{"compound": "clean Pt(111) surface after uptake of 1.2 H atoms/nm²", "system": "reaction H(g) → H(surface), periodic surface cell, 0.80 nm² in area", "method": "RPBE//r²SCAN+rVV10", "remark": "r2SCAN+rVV10 missed its lab check; r2SCAN+rVV10's magnetism here may be an artefact", "mean energy of reaction for building up this coverage from zero [eV]": -2.69}
{"compound": "Cl-adsorbed RuAl(110) (θ = 12.0 Cl/nm², initially adsorbate-free surface)", "system": "reaction Cl(g) → Cl(surface), periodic surface cell, 1.00 nm² in area", "method": "r²SCAN+rVV10", "remark": "this method missed its lab check; a rebuilt layer, which a real surface needn't reach; r2SCAN+rVV10's magnetism here may be an artefact", "mean energy of reaction for building up this coverage from zero [eV]": -3.45}
{"compound": "H-terminated Si(110) (one H per top Si atom) with 7.2 H per nm² replaced by Cl", "system": "reaction H(surface) + HCl(g) → Cl(surface) + H2(g), periodic surface cell, 1.25 nm² in area", "method": "rev-vdW-DF2//r²SCAN+rVV10", "remark": "r2SCAN+rVV10 missed its lab check on metals", "mean energy of reaction for building up this coverage from zero [eV]": -0.71, "coverage-averaged reaction energy, 4.8 nm⁻² → this coverage [eV]": -0.52}
{"compound": "clean Pd(111) surface after uptake of 5.1 H atoms/nm²", "system": "reaction 1/2 H2(g) → H(surface), periodic surface cell, 0.79 nm² in area", "method": "rev-vdW-DF2//r²SCAN+rVV10", "remark": "r2SCAN+rVV10 missed its lab check; its electronic state is in doubt; r2SCAN+rVV10's magnetism here may be an artefact", "mean energy of reaction for building up this coverage from zero [eV]": -0.54, "coverage-averaged reaction energy, 3.8 nm⁻² → this coverage [eV]": -0.54}